First-principles data

Within HISS, ordered LaP0.2As0.8 in Immm is found to have a calculated minimum vertical band gap of 0.608 eV.
The (110) surface plane of ordered Mg0.2Zn0.8Rh in P4/mmm (4.2 Å film) was studied in r2SCAN, where its vacuum work function equals 4.59 eV.
Within TASK, Rb2NaLiTe2 in P-4m2 (remark: doubtful) is found to have a directionally averaged hole effective mass (harmonic mean) of 1.158 m₀.
A 2D sheet of hafnium molybdate in P-3m1 (1 layer) was studied in LDA (remark: doubtful), where its directionally averaged hole effective mass (harmonic mean) equals 5.545 m₀.